Simulation summary

We ran DFT (r2SCAN) on Ag at the coincidence interface of Cu(111) with Al-terminated wurtzite AlN(0001) (one solute atom per 0.72 nm², matched at 13:9 surface cells, rotated by 13.9°, AlN strained by -2.2% and -2.2%) (remark: not checked against measurements; an idealized interface, with no sites tried inside the AlN; the conductor would break within itself first; includes a transfer of charge that parted faces wouldn't have) and found that its free-surface segregation energy from a substitutional site in bulk Cu (negative if bound) (solute on the AlN fracture surface) is -0.63 eV.
When titanium at the coincidence-lattice interface of copper (111) with the nitrogen-terminated (111) face of TiN (one solute atom per 0.66 nm², with TiN strained -2.4% and -2.4% to fit a 4:3 surface-cell match at 30° rotation) is calculated with DFT (r2SCAN) (remark: not checked against measurements; an idealized interface, with no sites tried inside the TiN; the two sides sheared, so it depends on the coverage), the free-surface segregation energy from a substitutional site in bulk Cu (negative if bound) (solute on the Cu fracture surface) is -0.02 eV.
We ran DFT (r2SCAN) on Pt solute at the Cu(111)∥bcc-Ta(110) CSL interface (one impurity atom per 0.78 nm², near-coincidence match of 14:10 surface cells, in-plane rotation 10.2°, misfit accommodated by straining the tantalum 3.1% and -2.7%) (remark: not checked against measurements; an idealized interface, with no sites tried inside the Ta; the conductor would break within itself first) and found that its free-surface segregation energy from a substitutional site in bulk Cu (negative if bound) (solute on the Cu fracture surface) is -0.18 eV.
When Sn segregant at the N-terminated Cu(111)/WC-type TaN(0001) coincidence interface (one solute atom per 0.66 nm², with TaN strained -0.6% and -0.6% to fit a 4:3 surface-cell match at 30° rotation) is calculated with DFT (r2SCAN) (remark: not checked against measurements; an idealized interface, with no sites tried inside the TaN; may not be fully relaxed; the fracture surfaces are metastable), the free-surface segregation energy from a substitutional site in bulk Cu (negative if bound) (solute on the TaN fracture surface) is -1.94 eV.